- tetragonal La2BiO2 (101) deposited on orthorhombic Mo2C (101): r2SCAN+rVV10 work of separation 2.49 J/m², shortest distance across 1.98 Å, contact potential -0.89 eV
- rhombohedral BaTiF6 (01-12) deposited on orthorhombic CrSBr (001): r2SCAN+rVV10 work of separation 0.20 J/m², shortest distance across 3.20 Å, interface dipole 0.12 eV
- tetragonal Zr3Si (110) deposited on orthorhombic Ru5Si3 (010): r2SCAN+rVV10 work of separation 4.79 J/m², shortest distance across 2.48 Å, contact potential -0.93 eV
- Pt(001) on VSi-ended V3Si(001) (A15 structure): r2SCAN+rVV10 (remark: this method failed its lab check) work of separation 5.21 J/m², work of adhesion (at most twice the metal's surface energy) 5.00 J/m², contact angle 0 degrees
- Cd (0001) in contact with SiC (11−20) (4H type): r2SCAN+rVV10 (remark: this method failed its lab check) work of separation 1.36 J/m², work of adhesion (at most twice the metal's surface energy) 0.92 J/m², contact angle 0 degrees
- cubic Cr (100) deposited on orthorhombic Cu3Al (001): r2SCAN+rVV10 work of separation 2.81 J/m², shortest distance across 2.37 Å, contact potential -1.01 eV
- orthorhombic Zr3AlN (021) deposited on tetragonal TiGa3 (112): r2SCAN+rVV10 work of separation 3.17 J/m², shortest distance across 2.51 Å, contact potential -0.10 eV
- W (100) [Pm-3n] deposited on hexagonal BN (0001): r2SCAN+rVV10 (remark: this method failed a lab check: work of separation) work of separation 0.54 J/m²